crystal; case; method; remark; initial-state Si 2p XPS shift produced by the defect at a single atomic site 0.8 Å from its center [eV]; initial-state Si 2p core-electron binding energy shift (ΔCEBE) induced by the defect on one atom lying 2.1 Å from its centre, the lower in value of 2 classes at that radius [eV]; defect-induced chemical shift of the silicon 2p binding energy (initial state, one atom, higher-valued of 2 environments at 2.1 Å from the defect centre) [eV]; initial-state Si 2p XPS shift produced by the defect at a single atomic site 2.3 Å from its center [eV]; initial-state Si 2p XPS shift produced by the defect at a single atomic site 3.2 Å from its center [eV]; initial-state Si 2p core-electron binding energy shift (ΔCEBE) induced by the defect on one atom lying 3.5 Å from its centre, the lower in value of 2 classes at that radius [eV]
SiO2 film on the Si(001) substrate in model 3; "Si vacancy (charge -1; spin moment 1 μB; 4.8 Å into the Si from the interface; nearest its centre are Si at 0.8 Å, Si at 2.1 Å and Si at 2.1 Å) in a stack"; PBEsol on HSE06 geometries; "atoms' shifts narrowly missed their lab check; one small model of the interface; atoms move off their sites"; 0.49; -0.40; -0.18; -0.37; 0.15; -0.48